Calculated properties

interstitial carbon near the interface between amorphous HfO$_2$ and the underlying amorphous InGaZn$_4$O$_7$, on the amorphous HfO$_2$ side of interface 2 at 0.4 Å, 3 O neighbours in the +4 state and 2 O + 1 Zn in the +2 state by HISS (remark: one site in one model; a metastable level in HSE06; not converged with the cell's size; the same calculation in HSE06 missed its lab check) -> transition level above valence band of amorphous InGaZn4O7 (+3/+2) 2.63 eV
N substituting for O, with H added, near the a-Al$_2$O$_3$/a-InGaZn$_4$O$_7$ interface, 0.3 Å into the a-Al$_2$O$_3$ from interface 1 by hybrid DFT (HSE06) (remark: one site in one model; a metastable level; the glass itself may hold the carrier; this method missed its lab check) -> transition level above valence band of amorphous InGaZn4O7 (+2/+1) 0.96 eV, transition level above valence band of amorphous InGaZn4O7 (+1/0) 0.89 eV